DFT results

DFT-r2SCAN predicts that a Si dangling bond (backed by three C) with added SH near the interface of SiO2 on the polar faces of 4H-SiC (at a depth of 0.8 Å in 4H-SiC, measured from interface 1 between its Si face (0001) and SiO$_2$) (remark: one site in one model; the site was built around H, so may be tight; a lower structure may be missing; the passivant also bonds to other atoms; not checked against measurements) has a binding energy (positive if bound) relative to a free SH radical (charge 0 before and after) of 1.81 eV, a binding energy (positive if bound) relative to a free SH radical (Fermi level at the VBM of 4H-SiC) of 0.55 eV, a binding energy (positive if bound) relative to a free SH radical (Fermi level at mid-gap of 4H-SiC) of 1.81 eV and a binding energy (positive if bound) relative to a free SH radical (Fermi level at the CBM of 4H-SiC) of 1.81 eV. DFT-HSE06 gives a Si dangling bond (backed by two N and one O) with added SH near the interface of Si4O5N2 on Si(001) (1.9 Å into the amorphous Si4O5N2 from interface 1) (remark: one site in one model; the site was built around H, so may be tight; a lower structure may be missing; not checked against measurements) a binding energy (positive if bound) relative to a free SH radical (charge 0 before and after) of 3.38 eV, a binding energy (positive if bound) relative to a free SH radical (Fermi level at the VBM of Si) of 2.25 eV, a binding energy (positive if bound) relative to a free SH radical (Fermi level at mid-gap of Si) of 2.81 eV and a binding energy (positive if bound) relative to a free SH radical (Fermi level at the CBM of Si) of 3.37 eV.